Computed values

Compound; Space group; System; Functional; Remark; Result
rhombohedral InMnBr₃; R3m; -; LAK; not the ground state; average electron effective mass 0.66 m_0
orthorhombic ordered Sn₀.₅Si₀.₅O₂; Cmmm; +0.75% biaxial strain in the (001) plane; GW (G₀W₀@PBE); -; computed band gap 3.99 eV